We ran optB88-vdW on Zn5In in P4/mmm, No. 123 and found that its density of states within about 0.2 eV of the Fermi level is 0.318 states/eV per atom.
When Ta4CN in C2/m, No. 12 is calculated with r2SCAN, the lattice constant a is 11.16 Å, the lattice constant b is 3.100 Å, the lattice constant c is 5.369 Å, the density is 15.29 g/cm³, the mean distance to the nearest neighbour is 2.176 Å and the β of the conventional cell is 118.7 °.